| Compound | Symmetry | Functional | Vibrational free energy (50 K) [meV/atom] | Vibrational free energy (100 K) [meV/atom] | Vibrational free energy (200 K) [meV/atom] | Vibrational free energy (298 K) [meV/atom] | Vibrational free energy (600 K) [meV/atom] | Vibrational free energy (1000 K) [meV/atom] |
|---|---|---|---|---|---|---|---|---|
| Ba3Fe2SnO9 | P-3m1 | r2SCAN+U | 50 | 48 | 36 | 15 | -87 | -281 |
| triclinic InTiF6 | P-1 | r2SCAN+U | 50 | 48 | 35 | 13 | -94 | -292 |
| cubic RhAsTe | P2_13 | r2SCAN | 33 | 30 | 14 | -13 | -139 | -365 |
| monoclinic C8H10O8P2U | P2_1/c | r2SCAN+rVV10 | 181 | 180 | 173 | 163 | 111 | 0.0 |
| orthorhombic Cs2MgCl4 | Pnma | r2SCAN+rVV10 | 22 | 14 | -17 | -59 | -230 | -516 |
| monoclinic RbCr5Se8 | C2/m | r2SCAN | 31 | 27 | 8 | -22 | -157 | -396 |
| tetragonal AgIn5Se8 | P-42m | r2SCAN+rVV10 | 23 | 16 | -11 | -49 | -209 | -481 |
| cubic ordered W0.875Mo0.125 | Im-3m | r2SCAN | 31 | 28 | 11 | -17 | -146 | -376 |